Simulation summary

DFT-PBEsol run on trititanium pentoxide, (001) surface slab, about 10 Å thick, with V for the outermost Ti finished: work function Φ = 4.02 eV
DFT-PBEsol run on magnesium tin nitride (P-6m2), O_{N} center (next to 3 Mg and 2 Sn), 1 in 16 finished: a = 3.700 Å, lattice constant c = 4.404 Å, average distance from the dopant site to its 5 nearest neighbors = 2.209 Å, volume change per atom = 1.016 %
rigid-ion Morse (force field) run on barium orthotitanate (I4/mmm), (0 0 1) surface, 20.2 Å film finished: γ_surf = 0.63 J/m^2
DFT-PBEsol run on Zr3CN (R-3), (0001) surface, 5.3 Å film finished: calculated band gap = 0.00 eV
DFT-r2SCAN run on La3Pt3In2Ga (Amm2) finished: DOS within ~0.4 eV of E_F = 0.624 states/eV per atom, energy relative to the composition-weighted average of LaPtIn and LaPtGa in their P-62m forms = 0.226 meV/atom
DFT-r2SCAN run on Mg2Sn2As3 (R3m) (remark: doubtful: it includes the strain energy of another functional's geometry) finished: heat of formation = -0.26 eV atom⁻¹
DFT-PBEsol run on W4Ag (I4/mmm), (110) surface, 9.1 Å film finished: DOS within ~0.2 eV of E_F = 0.761 states/eV per atom
HSE03 run on Nb2STeSe2, two-dimensional crystal (remark: doubtful: this k-mesh is coarse for a metal) finished: work function Φ = 5.45 eV
r2SCAN+D3(BJ) run on TaWMoS6 (Cm) finished: calculated band gap = 0.00 eV
vdW-DF-cx run on titanic chloride (P2/c) finished: conduction-band effective mass = 3.82 m₀
DFT-r2SCAN run on AlB2P3 (P3m1), (11-20) surface, 5.1 Å film (remark: doubtful: it includes the strain energy of another functional's geometry) finished: γ_surf = 1.18 J/m^2
DFT-PBE run on TiTaSi4 (F222), neutral v_{Ti} center, 36-atom cell, from the pure elements finished: E_f = 3.78 eV
DFT-PBEsol run on SnGeSTe (R3m) finished: a = 4.112 Å, lattice constant c = 20.52 Å
DFT-PBEsol run on PtNiGeSi (P21/m), (0 1 0) surface, 7.2 Å film (remark: doubtful: it includes the strain energy of another functional's geometry) finished: γ_surf = 1.65 J/m^2
PBE+D3(BJ) run on Ta3NbSe8 (P-6m2) finished: heat of formation = -0.83 eV atom⁻¹
HSE06@PBE run on Zn3O2S (Imm2), (1 0 0) surface, 7.0 Å film finished: calculated band gap = 3.23 eV
DFT-r2SCAN run on Sn3Se2Te (P-3m1), (11-20) surface, 4.4 Å film finished: average nearest-neighbour interatomic distance = 2.785 Å, film thickness t from the outermost nuclear positions = 2.245 Å, min. internuclear distance = 2.746 Å
DFT-PBEsol run on MgHgSeTe (P3m1), (11-20) surface, 6.7 Å film finished: γ_surf = 0.25 J/m^2
DFT-PBE run on SrCaTi2O6 (I-42m), (1 0 0) surface, 5.4 Å film (remark: doubtful: it includes the strain energy of another functional's geometry) finished: γ_surf = 0.87 J/m^2
DFT-PBEsol run on fcc Ca (Fm-3m), (110) surface, 13.5 Å film finished: average nearest-neighbour interatomic distance = 3.788 Å, film thickness t from the outermost nuclear positions = 11.40 Å, min. internuclear distance = 3.769 Å
PBE+D3(BJ) run on cubic barium tin oxide (Pm-3m), neutral v_{Ba} center, 40-atom cell finished: calculated width of the largest electronic gap close to E_F = 0.894 eV, calculated electronic gap between occupied and empty levels = 0.000 eV; vs expt.: undoped BaSnO3 (perovskite, Pm-3m): band gap = 3.1 eV
DFT-PBE run on MoWTe4, two-dimensional crystal finished: valence band maximum below the vacuum level = 4.12 eV
PBE+D3(BJ) run on diindium tritelluride (R-3m), two-dimensional crystal, 2 layers finished: energy of cleavage = 0.55 J/m^2
DFT-PBEsol run on TaWMo2 (Fm-3m), neutral v_{Ta} center, 32-atom cell, from the pure elements (remark: doubtful) finished: E_f = 4.39 eV
MACE-MPA-0 (machine-learned potential) run on HfSiC2 (R3m), B substituting for Si, 1 in 7 finished: ΔE_sub = 1.84 eV
DFT-r2SCAN run on AlB2N2P (Imm2), (1 0 0) surface, 5.3 Å film finished: calculated min. direct gap = 0.963 eV
PBEsol+D3 run on HgSbSeS2, two-dimensional crystal finished: CBM depth below vacuum = 4.67 eV
PET-OMat-S (machine-learned potential) run on gallium antimonide (P3m1), neutral Ga_{Sb} center, 36-atom cell, Ga-rich finished: E_f = 0.63 eV
MACE-MPA-0 (machine-learned potential) run on InGaAl2P4 (Pm) finished: heat of formation = -0.45 eV atom⁻¹
DFT (LDA) run on rhombohedral molybdenum(IV) sulfide, two-dimensional crystal, 2 layers finished: energy of cleavage = 0.21 J/m^2
DFT-PBEsol run on thorium orthosilicate (I41/amd), (1 1 0) surface, 12.6 Å film finished: valence band maximum below the vacuum level = 7.08 eV
r2SCAN+rVV10 run on NbMoSSe3 (P3m1), neutral v_{Nb} center, 24-atom cell finished: DOS within ~0.4 eV of E_F = 0.227 states/eV per atom